DFT results

According to PBEsol, Nb replacing W (Nb_W) in yttrium oxytungstate in P4_2/mnm, tetragonal (substituted fraction x = 1/4) (remark: doubtful) has an energy of substitution of 0.21 eV.

According to r²SCAN, Ru replacing Fe (Ru_Fe) in L12 FePd3 in Pm-3m, cubic (substituted fraction x = 1/8) (remark: doubtful) has a total spin moment ms of the cell of 34.04 μ_B.

According to HISS, an atomically thin sheet of germanous oxide in Pmn2_1, orthorhombic (thickness of 4 layers) has a VBM depth below vacuum of 5.64 eV.

At the r2SCAN+rVV10 level, a neutral native Ti interstitial (Ti_i) in manganese fluorotitanate in R-3, rhombohedral (32 atoms/cell) shows a total spin moment ms of the cell of 24 μ_B and a highest spin moment of any atom of 4.397 μ_B.

According to HISS, the (1 1 0) face of Cu8In in I4/mmm, tetragonal (film 11.0 angstroms in thickness) has an E_vac − EF of 4.21 eV.

At the HSEsol+SOC level, a (100) film of NbIr2Cu (about 8 Å thick ({110} on the underlying tetragonal axes), with Zn for the outermost Cu) shows an E_vac − EF of 4.71 eV.

According to PET-OMAD-S (machine-learned potential), Hf replacing Sc (Hf_Sc) in CaScSn6 in P4/mmm, tetragonal (substituted fraction x = 1/4) has an energy of substitution of 1.06 eV.

At the optB88-vdW level, the (1 1 1) face of L12 TaRh3 (film 8.9 angstroms in thickness) (remark: doubtful: it includes the strain energy of another functional's geometry) shows a surface energy σ of 2.65 J m-2.